Relaxed structures from a DFT study of the P vacancy at the In core of the 30° Shockley partial in InP (F-43m)

They can include metastable forms and reference structures, such as a clean host or a free molecule. Learned potentials proposed many of the starting structures, and made any amorphous part.

The defect in the dipole's cell (In288P287, charge +1), relaxed in r2SCAN:
575
Lattice="22.3452 -20.4671 0.9988 21.172 20.4671 -0.9253 0 0 16.707" pbc="T T T"
P 13.002 9.788 -0.406
P 27.515 9.774 -0.252
In 15.424 10.648 -0.295
In 29.911 10.637 -0.336
P 15.449 13.225 -0.282
P 17.896 6.392 -0.229
P 25.147 6.373 -0.187
In 20.317 7.228 -0.189
In 27.553 7.218 -0.241
P 20.283 9.786 -0.213
In 22.699 10.628 -0.204
P 22.695 13.186 -0.172
In 25.103 14.033 -0.202
In 17.878 14.072 -0.203
P 22.82 2.969 -0.1
In 25.226 3.817 -0.119
P 17.924 16.636 -0.134
P 25.123 16.589 -0.123
In 20.358 17.49 -0.084
In 15.864 0.443 0.037
In 22.957 0.416 0.035
P 13.524 -0.478 0.14
In 27.995 -2.976 0.247
In 13.548 -3.033 0.293
P 30.519 -7.238 0.396
P 32.956 -3.76 0.387
In 11.175 -6.566 0.485
In 32.933 -6.338 0.494
P 11.225 -4.05 0.493
P 8.737 -7.287 0.62
In 6.343 -3.011 0.735
In 35.357 -2.882 0.855
P 6.382 -0.447 0.868
P 42.845 -0.414 1.049
In 4.047 0.466 0.983
In 40.414 0.44 1.066
P 4.402 3 1.241
P 35.579 -0.363 1.252
In 6.855 3.829 1.303
P 6.917 6.385 1.419
In 35.915 3.907 1.527
P 9.97 -0.637 1.631
P 35.964 6.455 1.567
In 9.355 7.199 1.617
P 11.892 2.921 1.718
P 33.52 3.12 1.719
In 31.155 7.272 1.71
P 31.135 9.821 1.734
In 11.788 10.663 1.665
In 14.304 3.825 1.845
P 14.244 6.383 1.763
P 28.771 6.377 1.838
In 16.667 7.236 1.844
P 16.646 9.8 1.804
In 26.314 10.623 1.844
In 28.842 3.816 1.906
P 21.529 6.378 1.907
In 23.942 7.221 1.903
P 23.905 9.778 1.883
In 19.068 10.645 1.866
P 19.077 13.208 1.889
P 26.303 13.18 1.873
In 21.497 14.053 1.918
P 31.25 -0.463 2.034
P 19.191 2.979 1.958
P 26.441 2.967 1.972
In 21.606 3.822 1.979
P 21.545 16.614 1.997
In 23.962 17.472 1.984
P 24.2 -0.438 2.12
In 12.243 0.409 2.143
In 19.361 0.429 2.141
In 26.605 0.414 2.087
In 21.916 -16.621 2.237
P 16.957 -0.422 2.187
P 19.503 -17.48 2.281
P 21.996 -14.062 2.331
In 24.413 -13.213 2.338
In 21.995 -6.386 2.34
P 21.932 -3.832 2.265
In 17.104 -2.976 2.3
In 24.345 -2.989 2.276
In 17.194 -13.178 2.399
P 24.439 -10.654 2.371
P 17.2 -10.626 2.427
In 19.609 -9.785 2.375
In 26.859 -9.812 2.418
P 26.849 -7.253 2.387
P 19.583 -7.23 2.358
In 14.752 -6.399 2.448
P 14.71 -3.843 2.408
P 29.224 -3.848 2.366
In 31.637 -2.958 2.413
In 33.493 0.649 2.354
In 29.268 -6.404 2.465
In 9.959 -3.103 2.476
P 31.721 -10.692 2.561
In 12.373 -9.813 2.572
P 12.355 -7.264 2.61
P 34.155 -7.228 2.601
In 7.533 -6.443 2.718
In 36.581 -6.393 2.807
P 7.556 -3.889 2.774
In 7.814 0.426 2.799
P 36.646 -3.833 2.876
In 39.089 -2.993 2.984
P 2.927 -0.433 3.077
In 0.527 0.438 3.11
P 39.346 -0.449 3.203
In 36.965 0.398 3.296
P 8.13 2.925 3.375
P 37.091 2.972 3.576
In 10.589 3.72 3.744
P 10.581 6.304 3.727
In 34.771 7.28 3.673
In 32.383 3.985 3.835
P 32.349 6.512 3.812
In 12.997 7.206 3.833
P 13.001 9.781 3.77
In 29.932 10.642 3.84
P 17.887 6.38 3.945
In 27.568 7.228 3.93
P 27.528 9.785 3.923
In 15.425 10.633 3.888
P 15.45 13.199 3.899
P 15.53 2.972 3.971
P 30.043 2.964 3.993
In 17.958 3.82 4.028
P 25.161 6.375 3.988
In 20.308 7.227 3.985
P 20.281 9.788 3.957
In 22.698 10.635 3.97
P 22.705 13.198 3.996
In 17.874 14.045 3.987
In 25.118 14.051 3.971
P 25.176 16.615 4.046
P 22.83 2.971 4.075
In 25.235 3.817 4.057
P 17.934 16.604 4.075
In 20.357 17.467 4.103
P 27.739 -0.455 4.229
P 20.604 -0.43 4.217
In 15.668 0.426 4.238
In 23.005 0.42 4.208
In 30.123 0.389 4.164
P 23.113 -17.476 4.321
In 25.538 -16.616 4.331
In 20.724 -2.983 4.35
In 18.307 -16.618 4.384
P 25.621 -14.059 4.43
In 20.793 -13.203 4.425
P 23.205 -7.242 4.436
In 18.378 -6.387 4.449
P 18.322 -3.833 4.381
P 25.562 -3.848 4.384
In 27.979 -2.998 4.428
P 13.225 -0.434 4.368
P 18.386 -14.057 4.47
In 28.046 -13.215 4.499
P 28.085 -10.653 4.517
P 20.81 -10.644 4.461
In 16 -9.79 4.527
In 23.224 -9.799 4.456
P 15.975 -7.239 4.519
In 25.623 -6.403 4.464
P 32.984 -3.739 4.546
In 13.475 -2.985 4.475
P 13.601 -10.646 4.627
In 30.512 -9.806 4.629
P 30.526 -7.232 4.569
In 11.111 -6.359 4.672
In 32.941 -6.323 4.658
P 11.055 -3.767 4.687
P 8.734 -7.268 4.798
In 6.424 -3.002 4.9
In 35.449 -2.974 4.982
P 6.712 -0.44 4.989
In 4.262 0.426 5.117
In 33.586 0.659 5.148
P 42.872 -0.442 5.269
In 40.493 0.44 5.33
P 35.838 -0.475 5.426
P 4.432 2.979 5.403
In 6.874 3.81 5.458
P 6.926 6.373 5.582
In 35.953 3.907 5.683
P 35.98 6.452 5.745
In 9.358 7.197 5.784
In 11.788 10.662 5.836
P 11.839 2.885 5.924
P 33.575 3.101 5.896
P 14.229 6.357 5.943
In 31.153 7.275 5.931
P 31.133 9.823 5.925
In 14.273 3.791 6.033
P 28.766 6.384 6.02
In 16.657 7.213 6.022
P 16.646 9.776 5.982
In 19.069 10.625 6.045
In 26.31 10.617 6.017
P 19.197 2.98 6.13
In 28.832 3.825 6.064
P 21.529 6.379 6.079
In 23.943 7.219 6.072
P 23.9 9.777 6.055
P 19.088 13.187 6.069
P 26.293 13.174 6.052
In 21.505 14.043 6.093
In 23.976 17.476 6.147
P 31.487 -0.378 6.238
P 26.436 2.966 6.157
In 21.611 3.822 6.152
P 21.562 16.603 6.173
P 16.98 -0.431 6.285
P 24.183 -0.44 6.328
In 19.378 0.429 6.277
In 26.581 0.414 6.323
In 21.916 -16.611 6.417
P 19.505 -17.473 6.463
P 21.997 -14.055 6.507
In 24.411 -13.199 6.515
P 24.442 -10.642 6.546
P 19.581 -7.231 6.543
In 21.993 -6.388 6.522
P 14.711 -3.852 6.534
P 21.929 -3.833 6.453
P 29.258 -3.822 6.535
In 17.104 -2.984 6.456
In 24.341 -2.991 6.459
In 17.208 -13.18 6.571
P 17.203 -10.628 6.611
In 19.611 -9.785 6.555
In 26.864 -9.8 6.596
P 26.862 -7.239 6.563
In 14.757 -6.407 6.605
In 29.283 -6.384 6.634
In 31.673 -2.907 6.564
In 12.101 0.4 6.562
P 31.723 -10.694 6.735
In 12.373 -9.821 6.707
P 12.358 -7.273 6.7
P 34.153 -7.228 6.772
In 7.524 -6.457 6.903
In 9.92 -3.102 6.914
In 36.587 -6.419 6.986
P 7.52 -3.908 6.991
P 36.655 -3.859 7.076
In 39.087 -2.991 7.17
P 2.991 -0.429 7.182
In 7.665 0.441 7.224
In 0.6 0.44 7.258
P 39.321 -0.44 7.431
In 36.944 0.476 7.494
P 8.082 2.96 7.576
P 9.923 -0.627 7.736
P 37.101 3.018 7.772
In 34.761 7.285 7.843
In 10.555 3.737 7.94
P 10.57 6.317 7.905
P 13.001 9.781 7.943
In 32.396 3.853 8.018
P 32.371 6.417 7.994
In 12.992 7.206 8.009
In 29.91 10.635 8.019
P 15.557 2.977 8.143
P 17.894 6.391 8.125
In 27.553 7.215 8.113
P 20.281 9.785 8.14
P 27.513 9.772 8.101
In 15.432 10.613 8.066
In 22.697 10.627 8.148
P 15.468 13.18 8.07
P 30.019 2.995 8.172
In 17.971 3.838 8.2
In 25.229 3.816 8.239
P 25.147 6.372 8.167
In 20.315 7.228 8.162
P 22.693 13.186 8.181
In 17.892 14.035 8.163
In 25.102 14.033 8.15
P 17.958 16.598 8.244
P 25.121 16.589 8.231
In 30.266 0.459 8.316
P 22.822 2.969 8.256
In 20.388 17.464 8.282
P 20.556 -0.425 8.404
P 27.859 -0.43 8.399
In 15.861 0.443 8.389
In 22.967 0.416 8.401
P 23.129 -17.474 8.492
In 25.555 -16.616 8.493
In 20.707 -2.978 8.528
P 13.521 -0.478 8.492
In 18.332 -16.608 8.573
P 18.395 -14.052 8.65
P 25.626 -14.059 8.596
In 20.803 -13.198 8.605
P 20.818 -10.641 8.638
In 23.231 -9.793 8.634
P 23.215 -7.236 8.612
In 18.364 -6.383 8.628
In 25.632 -6.392 8.638
P 18.299 -3.827 8.561
P 25.581 -3.835 8.558
In 13.546 -3.033 8.646
In 27.998 -2.98 8.593
In 28.055 -13.227 8.666
P 28.086 -10.66 8.69
In 15.984 -9.789 8.703
P 15.955 -7.232 8.7
P 30.523 -7.236 8.743
P 32.966 -3.749 8.717
P 13.575 -10.627 8.804
In 30.511 -9.812 8.803
In 11.172 -6.564 8.837
In 32.937 -6.335 8.829
P 11.222 -4.049 8.845
P 8.735 -7.289 8.973
In 6.34 -3.011 9.087
In 35.41 -2.96 9.126
P 6.38 -0.447 9.225
In 4.046 0.467 9.344
P 42.961 -0.445 9.445
P 35.62 -0.413 9.514
In 40.581 0.428 9.489
P 4.399 3.001 9.595
In 6.853 3.827 9.656
P 6.915 6.384 9.773
In 35.92 3.909 9.885
P 35.975 6.45 9.917
P 9.968 -0.636 9.98
In 9.354 7.195 9.969
In 11.788 10.651 10.013
P 11.89 2.92 10.07
P 33.559 3.043 10.123
P 14.243 6.381 10.116
In 31.155 7.272 10.075
P 31.134 9.82 10.091
In 14.302 3.823 10.198
P 28.768 6.383 10.198
In 16.668 7.228 10.204
P 16.649 9.79 10.172
P 23.902 9.78 10.235
In 19.072 10.631 10.228
In 26.311 10.624 10.195
P 26.302 13.181 10.225
P 19.188 2.979 10.311
P 26.441 2.966 10.333
In 21.602 3.824 10.331
In 28.836 3.824 10.277
P 21.525 6.379 10.259
In 23.938 7.223 10.253
P 19.086 13.194 10.26
In 21.505 14.043 10.281
In 23.972 17.468 10.347
P 21.558 16.602 10.371
P 16.952 -0.423 10.54
P 24.223 -0.432 10.487
P 31.404 -0.414 10.468
In 12.24 0.409 10.495
In 19.355 0.43 10.493
In 26.637 0.415 10.477
P 19.527 -17.483 10.645
In 21.938 -16.616 10.598
P 21.938 -3.829 10.62
In 24.352 -2.985 10.632
P 22.003 -14.059 10.685
In 17.207 -13.182 10.747
In 24.42 -13.209 10.692
P 24.442 -10.65 10.724
In 19.612 -9.785 10.727
P 19.586 -7.23 10.711
P 26.853 -7.247 10.739
In 21.998 -6.384 10.694
P 29.233 -3.837 10.715
In 17.103 -2.976 10.653
In 31.639 -2.942 10.728
P 17.203 -10.631 10.779
In 26.862 -9.808 10.769
In 14.75 -6.399 10.799
In 29.271 -6.397 10.805
P 14.708 -3.843 10.76
In 9.957 -3.101 10.828
P 31.719 -10.695 10.914
In 12.371 -9.811 10.919
P 34.15 -7.234 10.948
In 33.689 0.6 10.929
P 12.354 -7.263 10.961
In 36.593 -6.454 11.143
In 7.531 -6.44 11.069
P 7.554 -3.887 11.126
P 36.666 -3.862 11.194
In 7.816 0.427 11.153
In 39.121 -3.032 11.346
In 37.124 0.548 11.305
P 2.952 -0.438 11.453
In 0.563 0.44 11.519
P 39.374 -0.478 11.594
P 8.131 2.926 11.729
P 37.099 2.999 11.963
In 34.766 7.287 12.014
In 10.59 3.72 12.098
P 10.581 6.305 12.081
P 13.001 9.783 12.124
In 32.395 3.961 12.195
P 32.356 6.491 12.168
In 12.999 7.206 12.187
In 29.927 10.652 12.188
P 15.528 2.972 12.324
P 17.888 6.378 12.305
P 25.154 6.38 12.34
In 20.309 7.223 12.342
In 27.558 7.236 12.284
P 20.284 9.783 12.318
P 27.524 9.792 12.275
In 15.424 10.635 12.25
In 22.701 10.632 12.327
P 15.445 13.21 12.267
In 25.123 14.049 12.328
P 22.823 2.973 12.427
P 30.049 2.971 12.356
In 17.956 3.819 12.383
In 25.226 3.823 12.409
P 22.712 13.193 12.359
In 17.878 14.041 12.351
P 25.184 16.612 12.407
P 17.933 16.605 12.453
In 20.361 17.47 12.466
P 20.597 -0.431 12.566
P 27.835 -0.431 12.604
In 15.663 0.427 12.591
In 22.994 0.422 12.554
In 30.249 0.408 12.594
P 23.122 -17.472 12.688
In 25.547 -16.615 12.692
P 18.322 -3.833 12.733
P 25.58 -3.835 12.738
In 20.725 -2.983 12.702
P 13.222 -0.433 12.72
In 18.343 -16.612 12.751
P 18.39 -14.054 12.825
P 25.621 -14.059 12.786
In 20.802 -13.2 12.78
P 20.813 -10.641 12.814
In 23.228 -9.793 12.809
P 23.212 -7.235 12.79
In 18.379 -6.387 12.801
In 25.631 -6.393 12.818
In 13.474 -2.984 12.827
In 27.997 -2.979 12.786
In 28.046 -13.219 12.854
P 28.077 -10.657 12.871
In 16.001 -9.789 12.877
P 15.975 -7.239 12.87
P 30.494 -7.25 12.922
P 32.875 -3.795 12.909
P 13.6 -10.641 12.974
In 30.504 -9.824 12.984
In 11.111 -6.356 13.023
In 32.909 -6.399 13.015
P 11.055 -3.764 13.039
P 8.732 -7.261 13.148
In 35.338 -3.38 13.275
In 6.429 -3.002 13.257
P 6.725 -0.441 13.348
In 4.279 0.425 13.486
P 42.827 -0.435 13.639
In 34.153 0.51 13.814
In 40.44 0.458 13.761
P 4.439 2.979 13.763
In 6.88 3.812 13.815
P 6.929 6.375 13.937
In 35.921 3.964 14.112
P 35.98 6.492 14.09
In 9.361 7.197 14.14
P 33.588 3.028 14.223
In 11.791 10.659 14.194
P 11.841 2.886 14.278
P 14.229 6.36 14.298
In 31.145 7.291 14.268
P 16.646 9.784 14.342
P 31.13 9.835 14.27
In 14.275 3.793 14.388
In 28.821 3.836 14.416
P 21.529 6.378 14.435
P 28.761 6.393 14.368
In 16.656 7.218 14.379
In 23.942 7.22 14.428
P 23.903 9.776 14.412
In 19.07 10.628 14.403
In 26.311 10.619 14.373
P 19.089 13.191 14.431
P 26.297 13.174 14.409
In 21.507 14.047 14.45
P 19.195 2.979 14.485
P 26.428 2.97 14.502
In 21.608 3.822 14.506
P 21.562 16.607 14.534
In 23.976 17.476 14.503
P 16.975 -0.432 14.637
P 31.705 -0.341 14.614
In 19.372 0.428 14.627
In 26.568 0.416 14.649
P 24.174 -0.44 14.666
P 19.51 -17.461 14.839
In 21.925 -16.605 14.784
P 21.932 -3.832 14.804
In 17.103 -2.984 14.809
In 24.345 -2.99 14.811
P 21.997 -14.049 14.866
In 17.217 -13.166 14.928
In 24.413 -13.195 14.872
P 24.444 -10.637 14.901
In 19.614 -9.78 14.909
P 19.584 -7.226 14.895
P 26.866 -7.232 14.918
In 21.996 -6.386 14.875
P 14.71 -3.852 14.887
P 29.267 -3.807 14.896
In 12.104 0.402 14.917
P 17.205 -10.617 14.962
In 26.866 -9.795 14.952
In 14.757 -6.406 14.957
In 29.287 -6.374 15.001
In 31.671 -2.871 14.983
P 31.724 -10.693 15.09
In 12.372 -9.817 15.057
P 12.358 -7.27 15.051
P 34.148 -7.226 15.134
In 7.527 -6.455 15.258
In 36.571 -6.378 15.341
P 7.525 -3.907 15.347
In 9.924 -3.102 15.269
P 36.595 -3.758 15.434
In 39.062 -2.91 15.504
P 2.978 -0.427 15.535
In 0.58 0.436 15.62
In 7.675 0.443 15.581
P 39.012 -0.355 15.716
In 36.479 0.515 15.693
P 8.087 2.962 15.932
P 9.929 -0.628 16.094
P 37.083 3.013 16.139
In 34.757 7.299 16.204
In 10.559 3.74 16.295
In 32.39 3.875 16.315
P 10.573 6.32 16.26
P 32.364 6.435 16.318
In 12.995 7.212 16.364
P 15.559 2.977 16.498
P 30.018 2.987 16.5
In 30.244 0.439 16.583
In 17.973 3.838 16.555
P 27.832 -0.431 16.711
In 25.556 -16.615 16.849
P 20.549 -0.427 16.752
P 23.132 -17.477 16.851
In 18.301 -16.595 16.933
P 18.298 -3.826 16.913
P 25.58 -3.836 16.912
In 20.706 -2.979 16.879
P 25.626 -14.059 16.951
P 18.386 -14.04 17.007
In 20.796 -13.195 16.962
In 28.055 -13.227 17.02
P 28.085 -10.661 17.044
P 20.816 -10.638 16.992
In 23.23 -9.793 16.989
P 23.215 -7.236 16.967
In 18.364 -6.382 16.981
In 25.631 -6.392 16.995
In 15.985 -9.784 17.058
P 15.955 -7.229 17.052
P 13.573 -10.615 17.156
In 30.509 -9.813 17.159
